Calculated properties

According to r²SCAN, Y2S2Se (Immm) has a directional harmonic mean hole mass ⟨1/mh*⟩⁻¹ of 0.705 m0.
According to AK13, KLiSe6At2 (R3) (remark: doubtful) has a directional harmonic mean hole mass ⟨1/mh*⟩⁻¹ of 0.811 m0.